* monoclinic hafnium dioxide in #14, interstitial H neighboring a Ti substitutional on Hf, charge 0, C1 symmetry, local vibrational mode: the 3rd highest of 3, a bend or wag of H across its bond to O: RPBE at r2SCAN's lattice (remark: may lie within the host's longitudinal optical band) wave number within the harmonic approximation 853 cm^-1
* amorphous InGaZnO$_4$ with 6.9 OH/nm², band of the W-F stretch of F bonded to W (one mode per cell) at the reacting site after the step O-WF5* + H2O → O-WF4(OH)* + HF (earlier: WF6 binds at O-H and loses F as HF), cell area 1.2 nm²: r2SCAN+rVV10 (remark: such values missed their lab check in r2SCAN+rVV10; one small patch, and a learned potential made the glass; the product may have lower forms) wave number (harmonic) 602 cm^-1, harmonic frequency ω of the deuterated analog (D for H) 599 cm^-1
* amorphous SiO$_2$ with 4.1 OH/nm², band of the rock of CH3 bonded to C (mixed with the rock of CH2 bonded to C and O; the 3rd highest in wavenumber of 3 such; one mode per cell) at the reacting site after the step O-H* + SiMe3(OEt) → O-SiMe2(OEt)* + CH4, cell area 1.5 nm²: DFT (PBEsol) (remark: such values missed their lab check in r2SCAN+rVV10; one small patch, and a learned potential made the glass; the product may have lower forms) wave number (harmonic) 773 cm^-1
* AlN(10$\bar{1}$0) passivated with one OH group on every outermost Al and one H atom on every outermost N, band of the Al-O stretch of OH bonded to Al and Hf (one mode per cell) at the reacting site after the step O-H* + HfCl4 → O-HfCl3* + HCl, cell area 0.9 nm²: r2SCAN+rVV10 (remark: the product may have lower forms) wave number (harmonic) 716 cm^-1, harmonic frequency ω of the deuterated analog (D for H) 691 cm^-1
* 4H-carborundum, Ti substitutional on Si neighboring a C antisite on the Si site, 4H polytype, charge -1, C1 symmetry, local vibrational mode: the 3rd highest of 5, in a phonon gap: DFT (r2SCAN) (remark: its lab check passed, but had no case like this; less sure, as it changed much in a smaller cell) wave number within the harmonic approximation 693 cm^-1
* bare (0001)-oriented Ru, band of the Ru-C stretch of CH bonded to two C, Pt and Ru (mixed with the skeletal bend at CH bonded to two C, Pt and Ru; 2 modes per cell) at the reacting site after the step Pt(MeCp)Me3 → C9H15Pt* + H* (Pt(MeCp)Me3 dissociates at a C-H bond of the ring's methyl), cell area 1.0 nm²: r2SCAN+rVV10 (remark: such values missed their lab check in r2SCAN+rVV10; the product may have lower forms) ω$_{harm}$ (intensity-weighted mean) 331 cm^-1, harmonic frequency ω of the deuterated analog (D for H) 329 cm^-1
* 2H-tungsten(IV) selenide in #194, N substitutional on Se, 2H polytype, at the measured lattice, charge 0, C3v symmetry, local vibrational mode: the highest of 3: DFT (PBEsol) wave number within the harmonic approximation 576 cm^-1
* GaAs(110) passivated with one OH group on every outermost Ga and one H atom on every outermost As, band of the Ga-O stretch of O bonded to Ga and Si (mixed with the Si-O stretch of O bonded to Ga and Si; one mode per cell) at the reacting site after the step O-H* + SiMe3(NMe2) → O-SiMe3* + HNMe2, cell area 1.4 nm²: DFT (PBEsol) (remark: the product may have lower forms) wave number (harmonic) 480 cm^-1
* Si(100)-(2×1)-H phase with all dimers doubly occupied as H–Si–Si–H, band of the rock of CH3 bonded to N (the 2nd highest in wavenumber of 3 such; one mode per cell) at the reacting site after the step Si-H* + Mo(NtBu)2(NMe2)2 → Si-Mo(NtBu)2(NMe2)* + HNMe2, cell area 1.2 nm²: DFT (PBEsol) (remark: the product may have lower forms) wave number (harmonic) 1088 cm^-1
* β-Si$_3$N$_4$(0001) covered with NH$_2$ (6.0 nm⁻²) and NH (6.0 nm⁻²), band of the rock of NH2 bonded to Si (the lower in wavenumber of 2 such; 2 modes per cell) at the reacting site after the step Ru(dmbd)(CO)3 → Ru(dmbd)(CO)2* + CO (dmbd = 2,3-dimethylbutadiene), cell area 1.5 nm²: r2SCAN+rVV10 (remark: such values missed their lab check in r2SCAN+rVV10; the product may have lower forms) ω$_{harm}$ (intensity-weighted mean) 856 cm^-1, harmonic frequency ω of the deuterated analog (D for H) 685 cm^-1
* wurtzite GaN in P63mc, Fe on Ga's site next to Mg on Ga's site, charge -1, Cs symmetry, local vibrational mode: the 3rd highest of 3, in a phonon gap: HSE06 at r2SCAN's lattice (remark: its lab check passed, but had no case like this) wave number within the harmonic approximation 365 cm^-1
* hydroxylated α-Al$_2$O$_3$(0001) surface with 15.3 bridging OH groups per nm², band of the umbrella of CH3 bonded to Si (2 modes per cell) at the reacting site before the step O-H* + O-SiMe2(NMe2)* → (O)2SiMe2* + HNMe2 (earlier: SiMe2(NMe2)2 binds at O-H and loses NMe2 as HNMe2), cell area 1.4 nm²: r2SCAN+rVV10 (remark: such values missed their lab check in r2SCAN+rVV10) ω$_{harm}$ (intensity-weighted mean) 1247 cm^-1, harmonic frequency ω of the deuterated analog (D for H) 995 cm^-1
* bare (111)-oriented Rh, loss peak (mostly the antisymmetric B-F stretch of F bonded to B) in the infrared difference spectrum (after less before, reacting groups only, field normal to the surface, 20 cm-1 line width) of the step F* + BF2* → BF3 (earlier: BF3 dissociates at its bond to F), cell area 1.0 nm²: r2SCAN+rVV10 (remark: such values missed their lab check in r2SCAN+rVV10; the product may have lower forms) wave number (harmonic) 1183 cm^-1
* indium(III) phosphide, In vacancy neighboring a P antisite on the In site, charge -1, Cs symmetry, local vibrational mode: the 7th highest of 10 found about its light atoms, mostly of atoms other than the defect's P, in a phonon gap: DFT (r2SCAN) (remark: its lab check passed, but had no case like this; further local modes may be missing) wave number within the harmonic approximation 259 cm^-1
* ZrO$_2$($\bar{1}$11) (monoclinic, clean surface), band of the rock of CH3 bonded to Si (mixed with the antisymmetric Si-C stretch of CH3 bonded to Si; the lower in wavenumber of 2 such; 2 modes per cell) at the reacting site after the step SiMe3(NMe2) → SiMe3* + NMe2*, cell area 1.3 nm²: DFT (PBEsol) (remark: such values missed their lab check in r2SCAN+rVV10; the product may have lower forms) ω$_{harm}$ (intensity-weighted mean) 730 cm^-1
* bare (110)-oriented Mo, band of the C-H stretch of CH3 bonded to Ga and Mo (the higher in wavenumber of 2 such; one mode per cell) at the reacting site after the step GaMe3 → GaMe2* + Me*, cell area 1.1 nm²: r2SCAN+rVV10 (remark: such values missed their lab check in r2SCAN+rVV10; the product may have lower forms) wave number (harmonic) 3031 cm^-1, Morse estimate of the anharmonic vibrational wave number 2899 cm^-1, harmonic frequency ω of the deuterated analog (D for H) 2209 cm^-1
* germanium, interstitial Li neighboring a Ga substitutional, at the measured lattice, charge 0, C3v symmetry, local vibrational mode: the 2nd highest of 2, 2-fold degenerate: RPBE harmonic vibrational frequency (64-site supercell, single k-point) 356 cm^-1
* bixbyite indium sesquioxide in #206, Ti substitutional on In neighboring a Si substitutional on In, charge +2, C1 symmetry, local vibrational mode: the 2nd highest of 5 found about its light atoms, mainly a stretch of O-Si: PBEsol at r2SCAN's lattice (remark: its lab check passed, but had no case like this) wave number within the harmonic approximation 727 cm^-1
* bare Ir(111), band of the antisymmetric C-H stretch of CH2 bonded to C and Ir (one mode per cell) at the reacting site after the step ZnEt* → Zn* + Et* (earlier: ZnEt2 dissociates at its bond to Et), 1.0 nm² cell: r2SCAN+rVV10 (remark: such values missed their lab check in r2SCAN+rVV10; noisy force constants; the product may have lower forms) wave number (harmonic) 3053 cm^-1, Morse estimate of the anharmonic vibrational wave number 2916 cm^-1, harmonic frequency ω of the deuterated analog (D for H) 2263 cm^-1